DFT results

Co5 Ir2 Ru3 (P3m1) / DFT (PBEsol) / lattice parameter along the a axis: 2.633 angstrom / unit-cell parameter c: 20.42 angstrom
Ti3AlCN MAX phase (P-3m1) / r2SCAN meta-GGA / lattice parameter along the a axis: 3.038 angstrom / unit-cell parameter c: 18.49 angstrom
Al1 As1 Ga2 Sb2 (Pm), substitutional indium on the gallium site (site 1 of 4), 1-in-8 replacement / r2SCAN meta-GGA / lattice parameter along the a axis: 7.384 angstrom / cell parameter along the b axis: 4.265 angstrom / unit-cell parameter c: 10.43 angstrom / mean distance between the dopant and its 4 nearest neighbours: 2.741 angstrom / atomic volume change ΔΩ/Ω_0: 1.796 %
Au1 I4 K5 (I4/mmm) / HSE06 hybrid DFT / lattice parameter along the a axis: 5.020 angstrom / unit-cell parameter c: 35.46 angstrom / crystal density: 3.346 g/cc / mean nearest-neighbour distance: 3.515 angstrom / minimum atomic pair distance r_min: 3.470 angstrom
LaCu2BiO2Se2 (P4mm) / r2SCAN meta-GGA / lattice parameter along the a axis: 3.994 angstrom / unit-cell parameter c: 8.897 angstrom
ordered Hg0.5Zn0.5S0.75Te0.25 (Pm), substitutional phosphorus on the sulfur site (site 3 of 6), 1-in-12 replacement / r2SCAN meta-GGA / lattice parameter along the a axis: 7.138 angstrom / cell parameter along the b axis: 4.026 angstrom / unit-cell parameter c: 13.68 angstrom / mean distance between the dopant and its 4 nearest neighbours: 2.405 angstrom / atomic volume change ΔΩ/Ω_0: -0.905 %
Al1 Ta1 Ti1 W1, (110) film, approximately 12 Å thick / DFT (PBEsol) / lattice parameter along the a axis: 4.612 angstrom / cell parameter along the b axis: 6.067 angstrom / mean nearest-neighbour distance: 2.693 angstrom / thickness excluding van der Waals radii: 9.647 angstrom
LaNbO4 (I41/a) / HSE06 hybrid DFT / lattice parameter along the a axis: 5.394 angstrom / unit-cell parameter c: 11.63 angstrom / crystal density: 5.805 g/cc / mean nearest-neighbour distance: 1.963 angstrom / minimum atomic pair distance r_min: 1.855 angstrom; vs measured: LaNbO4 (monoclinic, C2/c): density 5.906 g/cm³ (powder, X-ray density, XRD unit cell)
perovskite YGaO3 (Pnma), substitutional phosphorus on the oxygen site (4-fold site), 1-in-24 replacement / HSE06 hybrid DFT / lattice parameter along the a axis: 5.569 angstrom / cell parameter along the b axis: 7.696 angstrom / unit-cell parameter c: 5.321 angstrom / mean distance between the dopant and its 4 nearest neighbours: 2.440 angstrom / atomic volume change ΔΩ/Ω_0: 4.187 %
Al2 O5 Si1 (Pnnm), substitutional lithium on the silicon site, 1-in-4 replacement / HSE06 hybrid DFT / lattice parameter along the a axis: 7.713 angstrom / cell parameter along the b axis: 7.946 angstrom / unit-cell parameter c: 5.623 angstrom / mean distance between the dopant and its 4 nearest neighbours: 1.783 angstrom / atomic volume change ΔΩ/Ω_0: 0.831 %
O1-nickel(IV) oxide (P-3m1), substitutional chromium on the nickel site, 1-in-9 replacement / r²SCAN+D3(BJ) / lattice parameter along the a axis: 2.785 angstrom / unit-cell parameter c: 4.404 angstrom / mean distance between the dopant and its 6 nearest neighbours: 1.895 angstrom / atomic volume change ΔΩ/Ω_0: 1.091 %
Y2PdCu3Ga4 (C222), Zn substituting for Ga (site 3 of 3), 1 in 12 / r2SCAN meta-GGA / lattice parameter along the a axis: 5.775 angstrom / cell parameter along the b axis: 5.792 angstrom / unit-cell parameter c: 10.24 angstrom / mean distance between the dopant and its 5 nearest neighbours: 2.464 angstrom / atomic volume change ΔΩ/Ω_0: -0.119 %
Co2 Ga1 Nb2 Sb1 (I-42d) / HSE06 hybrid DFT / lattice parameter along the a axis: 5.777 angstrom / unit-cell parameter c: 11.53 angstrom / crystal density: 8.547 g/cc / mean nearest-neighbour distance: 2.467 angstrom / mean interatomic distance between antimony and its 4 nearest neighbouring atoms: 2.502 angstrom
Ti4O5 (I4/m) / r2SCAN meta-GGA / lattice parameter along the a axis: 6.595 angstrom / unit-cell parameter c: 4.144 angstrom; vs measured: a = 6.632, c = 4.156 Å (tetragonal, phase stable below 720 C, X-ray diffraction)
B1 Ge3 V5 (P63/mcm) / r2SCAN meta-GGA / lattice parameter along the a axis: 7.303 angstrom / unit-cell parameter c: 4.903 angstrom
ullmannite-type IrSbSe (P213) / HSE06 hybrid DFT / lattice parameter along the a axis: 6.189 angstrom / crystal density: 11.01 g/cc / mean nearest-neighbour distance: 2.564 angstrom / minimum atomic pair distance r_min: 2.547 angstrom; vs measured: a = 6.184 Å (pyrite type, 298 K, ordered), density 11.04 g/cm³ (pyrite type, 298 K, ordered, X-ray density)